When N substituting for S (next to 2 Sc and 2 Zr) in Sc2ZrAs2S2 [Pmmm] (1 in 8) is calculated with GGA-PBEsol, the ΔE_sub is 1.9 eV. We ran GGA-PBE on the point defect Zn_{Al} in GaAlN2 [Pmc21] (1 in 8) and found that its ΔE_sub is 4.4 eV. When the point defect Mn_{Li} (site 1 of 2) in TiNb3Li4 [R-3m] (under -1% of biaxial strain in the (111) plane, 1 in 16) is calculated with PET-OMat-S (machine-learned potential), the ΔE_sub is -1.8 eV. We ran PET-OMat-S (machine-learned potential) on the point defect Sn_{B} in calcite-type GaBO3 (1 in 8) and found that its ΔE_sub is 5.5 eV. We ran PET-OMat-S (machine-learned potential) on the point defect Mg_{Al} (site 1 of 2) in Hg3Al2S6 [R3] (1 in 6) and found that its ΔE_sub is 0.3 eV. We ran PBE+D3(BJ) on the point defect Sn_{In} in InAlS3 [R32] (1 in 6) (remark: doubtful: it includes the strain energy of another functional's geometry) and found that its ΔE_sub is 0.9 eV. When the point defect Sb_{Ti} (3-fold site) in NaBiTi2O6 [R3] (1 in 8) is calculated with AM05 (remark: doubtful: it includes the strain energy of another functional's geometry), the ΔE_sub is 6.1 eV. We ran GGA-PBEsol on the point defect B_{Ga} in GaAl2 [P-3m1] (1 in 9) (remark: doubtful) and found that its ΔE_sub is 2.2 eV. We ran GGA-PBE on the point defect S_{Te} in Cd3HgTe4 [P-43m] (1 in 16) (remark: doubtful: it includes the strain energy of another functional's geometry) and found that its ΔE_sub is -0.3 eV. When the point defect Si_{P} in Nb2AsP [Imm2] (1 in 9) is calculated with PET-OMAD-S (machine-learned potential), the ΔE_sub is 1.3 eV. We ran r2SCAN+D3(BJ)-ATM+SOC on the point defect Bi_{Sn} in rock-salt SnP [Fm-3m] (1 in 16) (remark: doubtful: it includes the strain energy of another functional's geometry) and found that its ΔE_sub is 0.5 eV. We ran MACE-MPA-0 (machine-learned potential) on the point defect B_{Si} in GeSiN2O [P21] (1 in 6) and found that its ΔE_sub is 1.6 eV.